{"formula": "SnAlGaO5", "sg": "C2/m", "xc": "a calculation of effective masses (r2SCAN on HSE06's structure, without spin-orbit coupling)", "lowest hole effective mass in any crystal direction [m0]": 5.71, "largest principal effective mass of holes [m0]": 10.14, "energy separation between the highest and second-highest valence bands at the VBM k-point [eV]": 0.30, "minimum energy separation to the next conduction band for states near the CBM [eV]": 1.67, "smallest energy separation to the next band among states near the valence band maximum [eV]": 0.09}
{"formula": "Ba3PbS4", "sg": "Pm-3m", "xc": "a calculation of effective masses (r2SCAN on HSE06's structure, without spin-orbit coupling)", "lowest hole effective mass in any crystal direction [m0]": 0.318, "largest principal effective mass of holes [m0]": 0.318, "energy separation between the highest and second-highest valence bands at the VBM k-point [eV]": 0.81}
{"formula": "ZnGe4S5", "sg": "P3m1", "xc": "r2SCAN+rVV10", "lowest hole effective mass in any crystal direction [m0]": 0.52, "largest principal effective mass of holes [m0]": 1.18, "valence-band DOS effective mass [m0]": 2.07, "energy separation between the highest and second-highest valence bands at the VBM k-point [eV]": 0.54, "smallest energy separation to the next band among states near the valence band maximum [eV]": 0.11, "depth of the highest opposite-spin valence state below the valence band maximum [eV]": 0.00}
{"formula": "LiLuO2", "sg": "I41/amd", "xc": "a calculation of effective masses (r2SCAN on HSE06's structure, without spin-orbit coupling)", "lowest hole effective mass in any crystal direction [m0]": 0.83, "largest principal effective mass of holes [m0]": 11.49, "energy separation between the highest and second-highest valence bands at the VBM k-point [eV]": 0.00, "minimum energy separation to the next conduction band for states near the CBM [eV]": 0.62, "smallest energy separation to the next band among states near the valence band maximum [eV]": 0.00}